Simulation summary

compound  symmetry  theory  density of states N(E) averaged over approximately E_F ± 0.2 eV [states/eV per atom]  Fermi velocity averaged over the Fermi surface [10⁵ m/s]  intraband plasma frequency ω_p (isotropic average) [eV]  bulk resistivity × MFP, directional mean [10⁻¹⁶ Ω m²]
CsCl-type LaIn  Pm-3m  DFT-PBEsol  0.584  3.277  3.098  30.78